Simulation summary

formula & system & theory & remark & segregation energy from the ninth to the fourth atomic layer (between the dimer rows), negative if favourable [eV] & ΔE_seg (L9 → L4, sub-dimer-row site), <0 favourable [eV] \\
\hline
clean Si(001)-2×1, calculated in a cell of four dimers & neutral S atom on Si's site, surface supercell of 1.18 nm² & rev-vdW-DF2//r2SCAN+rVV10 & r2SCAN+rVV10 missed its lab check; includes a rearrangement of the surface & -0.22 & -1.50 \\